r2SCAN meta-GGA predicts that trinickel boride (Ni3B) (Pnma) has a magnetic moment of 0.00 Bohr magnetons per atom.
HSE06 hybrid DFT gives LaYO3 (Cm) a theoretical smallest valence-to-conduction band separation at the same k-point of 5.16 eV.
DFT (PBE) gives MnZn2 (P6/mmm) a theoretical band gap of 0.00 eV.
HSE06 hybrid DFT predicts that HfI6Rb2 (P-3m1) has a theoretical smallest valence-to-conduction band separation at the same k-point of 2.94 eV.